Simulation summary

bare Cu(111) versus methylated amorphous SiO2 (a model of SiOCH), with 2.8 Si-CH3 and 1.4 OH per nm², initial uptake of bis(ethylcyclopentadienyl)ruthenium after the inhibitor acetylacetone (enol) (100 Pa; a full layer wherever it stays), precursor at 10 Pa by transition-state theory on r²SCAN+rVV10 (no better than guessing on published processes) (remark: this method missed its lab check on sticking probabilities; first steps on ideal surfaces, not a film's selectivity; one patch of a glass that a learned potential made; the limits are for a further step that takes 1 s or no time; the slab may have a lower form; this approach missed its lab check on selectivity; uptake on Cu(111) may be too high; uptake on SiOCH may be too high) => lower bound on log10 of the ratio of uptake rates, Cu(111) to SiOCH, at 150 °C 3.9, log10(uptake rate on Cu(111) / uptake rate on SiOCH) at 150 °C, upper limit 7.9